Calculated properties

r2SCAN run on tetragonal SnTe3 (space group P4/nmm) finished: energy of formation = -0.08 eV/atom
LDA run on rhombohedral In3Te (space group R-3m) (remark: doubtful: it includes the strain energy of another functional's geometry) finished: energy of formation = -0.09 eV/atom